InB2P2Sb [P3m1], on the lattice of GaB2P2Sb
functional: HSE06
mean density of states in a window of roughly ±0.2 eV centred on EF: 0.064 states/eV per atom

Ga3InN3Sb [P3m1, No. 156]
functional: PBEsol
mean density of states in a window of roughly ±0.2 eV centred on EF: 0.179 states/eV per atom

Ga4In3P4As3 [R3m, No. 160]
functional: r²SCAN
atomic volume: 23.7 Å^3/atom

Ni7PtCoFe3 [Pmmm, No. 47], -1% biaxial strain in the (001) plane
functional: PBEsol+DMFT
largest paramagnetic-state d-shell local moment at long times: 2.539 μ_B
highest instantaneous on-site magnetic moment of the d electrons: 2.756 μ_B

CoRh2 [C2/m, No. 12]
functional: PET-OMat-S (machine-learned potential)
Debye temperature derived from elastic moduli: 413.1 K

In3Fe2Ce [P6/mmm, No. 191]
functional: r2SCAN+SOC
remark: doubtful
net magnetization: 0.01 Bohr magnetons per atom

In3Y6O2 [I4/mmm, No. 139], +2.4% biaxial strain in the (001) plane, other dimensions held
functional: HISS
calculated bandgap energy: 0.00 eV

GeZrO3 [R3m, No. 160]
functional: vdW-DF-cx
formation energy per atom: -2.60 eV/atom

Hg2CdMgSe4 [I-42m, No. 121], +2% biaxial strain in the (110) plane
functional: r²SCAN
atomic volume: 29.1 Å^3/atom

GaCd2AgS4 [I-42m, No. 121]
functional: PBEsol
me*: 0.12 mₑ

molybdenum mononitride [P6_3/mmc, No. 194], +4.5% shear strain between [0001] and [11-20]
functional: OFR2
mean density of states in a window of roughly ±0.2 eV centred on EF: 0.394 states/eV per atom

iridium monosilicide [P6_3/mmc, No. 194]
functional: optB88-vdW
K0: 212 GPa